Computed values

PbZrO3 (lead zirconate) [No. 38], -0.8% biaxial strain in the (001) plane / PBEsol / hole mass (harmonic mean over directions) 0.565 m_e / energy relative to the unstrained cell 1.673 meV/atom / mean in-plane stress, positive in tension -2.128 GPa
zincblende cadmium sulfide [No. 216] / PBEsol / calculated band gap 0.91 eV [experimental value: band gap 2.41 eV (cubic)]